DFT results

## the gas-phase dissociation Se(NH2)(OiPr) → Se(OiPr) + NH2
B2GP-PLYP-D3(BJ)//ωB97X-D3(BJ) results
remark: not checked against measurements
0 K bond dissociation energy: 2.48 eV

## the gas-phase dissociation LaCl2 → LaCl + Cl
PBE0-D3(BJ)//ωB97X-D3(BJ) results
remark: not checked against measurements; a ground state's spin is unsure
0 K bond dissociation energy: 5.20 eV

## the gas-phase dissociation YEtCl2 → YCl2 + C2H5
r2SCAN-D4//ωB97X-D3(BJ) results
remark: not checked against measurements
0 K bond dissociation energy: 2.63 eV

## the gas-phase dissociation GeMe2F2 → GeMe2F + F
CCSD(T)//ωB97X-D3(BJ) results
remark: not checked against measurements
0 K bond dissociation energy: 5.82 eV

## gas-phase dissociation TaEtCl → TaCl + C2H5
PBE0-D3(BJ)//ωB97X-D3(BJ) results
remark: not checked against measurements; a ground state's spin is unsure
0 K bond dissociation energy: 3.25 eV

## gas-phase dissociation Ta(NtBu)F3 → TaF3 + NtBu
PBE0-D3(BJ)//ωB97X-D3(BJ) results
remark: not checked against measurements
0 K bond dissociation energy: 5.87 eV

## gas-phase dissociation Hhfac → CF3C(OH)CHCO + CF3, parent molecule: hexafluoroacetylacetone (enol)
r2SCAN-D4//ωB97X-D3(BJ) results
remark: not checked against measurements
0 K bond dissociation energy: 3.52 eV

## reaction NiHBr(g) → NiH(g) + Br(g)
CCSD(T)//ωB97X-D3(BJ) results
remark: not checked against measurements
0 K bond dissociation energy: 2.80 eV

## gas-phase dissociation NiCl2(thf) → NiCl2 + THF, thf: tetrahydrofuran
r2SCAN-D4//ωB97X-D3(BJ) results
remark: not checked against measurements
0 K bond dissociation energy: 0.98 eV

## gas-phase dissociation AlMe2(CH2Ph) → AlMe2 + CH2Ph
PBE0-D3(BJ)//ωB97X-D3(BJ) results
remark: not checked against measurements
0 K bond dissociation energy: 2.89 eV

## Fe(NO)<sub>2</sub>(g) dissociating to Fe(NO)(g) and NO(g)
PBE0-D3(BJ)//ωB97X-D3(BJ) results
remark: not checked against measurements; a ground state's spin is unsure
0 K bond dissociation energy: 2.45 eV

## gas-phase dissociation GeMe3(Me-amd) → GeMe2(Me-amd) + CH3, Me-amd: N,N'-dimethylacetamidinato
PBE0-D3(BJ)//ωB97X-D3(BJ) results
remark: not checked against measurements
0 K bond dissociation energy: 3.30 eV

## reaction TaF<sub>2</sub>(g) → TaF(g) + F(g)
ωB97M-V//ωB97X-D3(BJ) results
remark: not checked against measurements; a ground state's spin is unsure
0 K bond dissociation energy: 6.38 eV

## gas-phase dissociation ZnMe(CH2Ph) → ZnMe + CH2Ph
r2SCAN-D4//ωB97X-D3(BJ) results
remark: not checked against measurements
0 K bond dissociation energy: 2.38 eV

## gas-phase dissociation i-C4H10 → tBu + H, parent molecule: isobutane
ωB97M-V//ωB97X-D3(BJ) results
remark: not checked against measurements
0 K bond dissociation energy: 4.04 eV

## gas-phase dissociation HfEtCl2 → HfCl2 + C2H5
ωB97M-V//ωB97X-D3(BJ) results
remark: not checked against measurements
0 K bond dissociation energy: 2.78 eV

## gas-phase dissociation IrCp(chd) → IrCp + chd, chd: 1,3-cyclohexadiene
B2GP-PLYP-D3(BJ)//ωB97X-D3(BJ) results
remark: not checked against measurements
0 K bond dissociation energy: 5.20 eV

## the gas-phase dissociation AlMe2(NiPr2) → AlMe(NiPr2) + CH3
ωB97M-V//ωB97X-D3(BJ) results
remark: not checked against measurements
0 K bond dissociation energy: 3.69 eV

## SiCl<sub>3</sub>(NH<sub>3</sub>)(g) dissociating to SiCl<sub>3</sub>(g) and NH<sub>3</sub>(g)
CCSD(T)//ωB97X-D3(BJ) results
remark: not checked against measurements
0 K bond dissociation energy: 0.27 eV

## reaction C<sub>2</sub>HF(g) → C<sub>2</sub>F(g) + H(g), parent molecule: fluoroacetylene
PBE0-D3(BJ)//ωB97X-D3(BJ) results
remark: not checked against measurements
0 K bond dissociation energy: 5.60 eV

## the gas-phase dissociation SnCl3(NHMe) → SnCl2(NHMe) + Cl
PBE0-D3(BJ)//ωB97X-D3(BJ) results
remark: not checked against measurements
0 K bond dissociation energy: 3.43 eV

## removal of one iodine atom from an isolated IrI(CO)2 molecule to leave Ir(CO)2
B2GP-PLYP-D3(BJ)//ωB97X-D3(BJ) results
remark: not checked against measurements; includes a large, rough spin-orbit shift
0 K bond dissociation energy: 2.95 eV

## the gas-phase dissociation SiH(OMe)2 → Si(OMe)2 + H
B2GP-PLYP-D3(BJ)//ωB97X-D3(BJ) results
remark: not checked against measurements
0 K bond dissociation energy: 1.70 eV

## gas-phase dissociation NiCl2(SMe2) → NiCl2 + Me2S
ωB97M-V//ωB97X-D3(BJ) results
remark: not checked against measurements
0 K bond dissociation energy: 1.09 eV